Calculated properties

Crystal  System  Functional  Remark  Result
dissociation of adsorbed TaI5 into adsorbed TaI4 and I on the H-covered, Al-terminated Al3Ta(110) surface (17.2 H nm⁻²)  simulation cell of 1.4 nm² in the surface plane  harmonic transition-state theory on optB88-vdW//rev-vdW-DF2  the same calculation in rev-vdW-DF2 missed its lab check on clean surfaces' barriers; the surface itself rearranges; it may split as it lands; the search may have missed a lower arrangement of the layer; may include a further rebuilding of the surface; may be too fast, as any rise to the separated fragments isn't counted  lg(k_fwd/s⁻¹) at 200 °C 11.8; lg(k_fwd/s⁻¹) at 300 °C 11.9; lg(k_fwd/s⁻¹) at 400 °C 11.9
the reaction Cu(dmap)2* → Cu(CH3N(CH3)CH2C(CH3)O)(dmap)* + H* on Al-terminated θ-CuAl2(001) precovered with 21.9 Cu per nm²  1.83 nm² cell, dmap: 1-dimethylamino-2-propoxide  harmonic transition-state theory on optB88-vdW//rev-vdW-DF2  the same calculation in rev-vdW-DF2 missed its lab check on clean surfaces' barriers; the surface itself rearranges; a bond is so stretched that an adsorbate may be little more than its pieces; the layer has a lower arrangement that the search missed; the barrier may be far too high, as the path may not begin at the reactant's lowest pose; the layer rearranges into a lower form than its reference; the layer is metastable; may be too fast, as any rise to the separated fragments isn't counted  lg(k_fwd/s⁻¹) at 200 °C 1.6; lg(k_fwd/s⁻¹) at 300 °C 3.7; lg(k_fwd/s⁻¹) at 400 °C 5.2
reaction Ru(C6H6)(chd)* → Ru(chd)* + C6H6* on Ru(10-15) precovered with 1.2 chd per nm²  1.69 nm² cell, chd: 1,3-cyclohexadiene  harmonic transition-state theory on optB88-vdW//rev-vdW-DF2  the same calculation in rev-vdW-DF2 missed its lab check on clean surfaces' barriers; an adsorbate's ring lies on the surface, and has nearly left its metal; DFT didn't follow the whole path; may be too fast, as any rise to the separated fragments isn't counted  lg(k_fwd/s⁻¹) at 200 °C 10.8; lg(k_fwd/s⁻¹) at 300 °C 11.1; lg(k_fwd/s⁻¹) at 400 °C 11.3
reaction Ir(EtCp)(cod)* → Ir(cyclo[CCH2CH2CHCHCH2CH2CH])(EtCp)* + H* on Ir(211) precovered with 5.5 H per nm²  1.82 nm² cell, cod: 1,5-cyclooctadiene  harmonic transition-state theory on r2SCAN+rVV10//rev-vdW-DF2  the same calculation in rev-vdW-DF2 missed its lab check on clean surfaces' barriers; an adsorbate's ring lies on the surface, and has nearly left its metal; the barrier may be far too high, as the path may not begin at the reactant's lowest pose; may be too fast, as any rise to the separated fragments isn't counted  lg(k_fwd/s⁻¹) at 200 °C 7.1; lg(k_fwd/s⁻¹) at 300 °C 8.2; lg(k_fwd/s⁻¹) at 400 °C 8.9
reaction Al(C2H5)2(EtCp)* → Al(C2H5)2* + (EtCp)* on Al/Ir-terminated IrAl(110)  -  harmonic transition-state theory on optB88-vdW//rev-vdW-DF2  the same calculation in rev-vdW-DF2 missed its lab check on barriers; an adsorbate's ring lies on the surface, and has nearly left its metal  lg(k_fwd/s⁻¹) at 200 °C 6.5; lg(k_fwd/s⁻¹) at 300 °C 7.8; lg(k_fwd/s⁻¹) at 400 °C 8.6
dissociation of adsorbed SiHF2 into adsorbed SiF2 and H on the Si/Ti-terminated Ti5Si3(0001) surface  -  harmonic transition-state theory on r2SCAN+rVV10//rev-vdW-DF2  the same calculation in rev-vdW-DF2 missed its lab check on barriers; run without spin, with rev-vdW-DF2's change with spin added; the program warned about an electronic state  lg(k_fwd/s⁻¹) at 200 °C 8.3; lg(k_fwd/s⁻¹) at 300 °C 9.1; lg(k_fwd/s⁻¹) at 400 °C 9.7; log10 of the reverse rate constant in s⁻¹ at 300 °C, per site at unit coverages 2.3
Ni(CO)4* → Ni(CO)3* + CO* on Cl-precovered, Si-terminated NiSi2(111) (7.8 Cl/nm²)  simulation cell of 1.15 nm² in the surface plane  harmonic transition-state theory on optB88-vdW//rev-vdW-DF2  the same calculation in rev-vdW-DF2 missed its lab check on clean surfaces' barriers; no saddle was found on the path; may be too fast, as any rise to the separated fragments isn't counted  lg(k_fwd/s⁻¹) at 200 °C 3.3; lg(k_fwd/s⁻¹) at 300 °C 5.6; lg(k_fwd/s⁻¹) at 400 °C 7.3; log10 of the reactive sticking coefficient at 300 °C, neglecting site blocking by the layer -7.1
dissociation of RuCl4* into RuCl3* and Cl* on the Al-terminated RuAl(100) surface precovered with 14.9 Al atoms/nm²  simulation cell of 1.07 nm² in the surface plane  harmonic transition-state theory on optB88-vdW//rev-vdW-DF2  the same calculation in rev-vdW-DF2 missed its lab check on clean surfaces' barriers; an adsorbed state may be short-lived; the saddle has no imaginary mode on a rigid slab; the layer is metastable; the saddle is mainly another motion than the bond's breaking; may be too fast, as any rise to the separated fragments isn't counted  lg(k_fwd/s⁻¹) at 200 °C 11.8; lg(k_fwd/s⁻¹) at 300 °C 11.9; lg(k_fwd/s⁻¹) at 400 °C 12.0
reaction NbCp2* → Nb(cyclo[CCHCHCHCH])(Cp)* + H* on Si-terminated NbSi2(10-12)  -  harmonic transition-state theory on optB88-vdW//rev-vdW-DF2  the same calculation in rev-vdW-DF2 missed its lab check on barriers; an adsorbate's ring lies on the surface, and has nearly left its metal  lg(k_fwd/s⁻¹) at 200 °C 12.1; lg(k_fwd/s⁻¹) at 300 °C 12.4; lg(k_fwd/s⁻¹) at 400 °C 12.6
CH3C(O)2CHC(CH)O(ads) → CH3C(O)2CHC(C)O(ads) + H(ads) on the Rh(100) surface  -  harmonic transition-state theory on r2SCAN+rVV10//rev-vdW-DF2  the same calculation in rev-vdW-DF2 missed its lab check on barriers  lg(k_fwd/s⁻¹) at 200 °C 7.6; lg(k_fwd/s⁻¹) at 300 °C 8.7; lg(k_fwd/s⁻¹) at 400 °C 9.4; log10 of the reverse rate constant in s⁻¹ at 300 °C, per site at unit coverages 5.8
reaction Sc(MeCp)3* + H* → Sc(MeCp)2* + MeCpH* on Al/Sc-terminated Al3Sc(111) precovered with 6.9 H per nm²  2.03 nm² cell, MeCpH: 1-methylcyclopentadiene  harmonic transition-state theory on rev-vdW-DF2  this method missed its lab check on clean surfaces' barriers; the surface itself rearranges; the layer rearranges into a higher form than its reference, and a lower one may exist; the search may have missed a lower arrangement of the layer; the path may rise further; the barrier may be too low, as DFT didn't follow the whole path; only an estimate, as no saddle converged; may be too fast, as any rise to the separated fragments isn't counted  log10 of the forward reaction rate per site in s⁻¹ at unit coverages and 200 °C -1.5; log10 of the forward reaction rate per site in s⁻¹ at unit coverages and 300 °C 1.2; log10 of the forward reaction rate per site in s⁻¹ at unit coverages and 400 °C 3.1
CF2C(O)CHC(CF)O* → CC(O)CHC(CF2)O* + F* step on the (001) face of Al/Cu-terminated η2-CuAl, indexed with b < c < a  -  harmonic transition-state theory on optB88-vdW//rev-vdW-DF2  the same calculation in rev-vdW-DF2 missed its lab check on barriers  lg(k_fwd/s⁻¹) at 200 °C 8.6; lg(k_fwd/s⁻¹) at 300 °C 9.4; lg(k_fwd/s⁻¹) at 400 °C 10.0; log10 of the reverse rate constant in s⁻¹ at 300 °C, per site at unit coverages -12.7
the reaction CH2CH* → CH2C* + H* on Al-terminated NiAl(100)  -  harmonic transition-state theory on rev-vdW-DF2  this method missed its lab check on barriers  lg(k_fwd/s⁻¹) at 200 °C -0.7; lg(k_fwd/s⁻¹) at 300 °C 1.8; lg(k_fwd/s⁻¹) at 400 °C 3.5; log10 of the reverse rate constant in s⁻¹ at 300 °C, per site at unit coverages 2.8
decomposition of surface-bound MoO2I2 to surface-bound MoO2I and I on Mo(110) with 7.1 coadsorbed CH3 per nm²  simulation cell of 1.12 nm² in the surface plane  harmonic transition-state theory on optB88-vdW//rev-vdW-DF2  the same calculation in rev-vdW-DF2 missed its lab check on clean surfaces' barriers; the barrier may be too high, as the path starts above the reactants' lowest state; the saddle has no imaginary mode on a rigid slab; DFT didn't follow the whole path; may be too fast, as any rise to the separated fragments isn't counted  lg(k_fwd/s⁻¹) at 200 °C 3.5; lg(k_fwd/s⁻¹) at 300 °C 4.9; lg(k_fwd/s⁻¹) at 400 °C 6.0; log10 of the reactive sticking coefficient at 300 °C, neglecting site blocking by the layer 0.0
the reaction SiH2Cl2* → SiHCl2* + H* on Si-terminated Mo3Si(110) precovered with 8.9 Si per nm²  1.35 nm² cell  harmonic transition-state theory on optB88-vdW//rev-vdW-DF2  the same calculation in rev-vdW-DF2 missed its lab check on clean surfaces' barriers  lg(k_fwd/s⁻¹) at 200 °C 7.6; lg(k_fwd/s⁻¹) at 300 °C 8.2; lg(k_fwd/s⁻¹) at 400 °C 8.7; log10 of the reverse rate constant in s⁻¹ at 300 °C, per site at unit coverages 2.2; log10 of the reaction probability per incident gas molecule at 300 °C -2.9
the reaction SiCl4* → SiCl3* + Cl* on Si-terminated CoSi2(111) precovered with 5.4 Co per nm²  1.12 nm² cell  harmonic transition-state theory on rev-vdW-DF2  this method missed its lab check on clean surfaces' barriers; the program warned about an electronic state; the saddle is mainly another motion than the bond's breaking; may be too fast, as any rise to the separated fragments isn't counted  lg(k_fwd/s⁻¹) at 200 °C 10.0; lg(k_fwd/s⁻¹) at 300 °C 10.5; lg(k_fwd/s⁻¹) at 400 °C 10.8; log10 of the reaction probability per incident gas molecule at 300 °C 0.0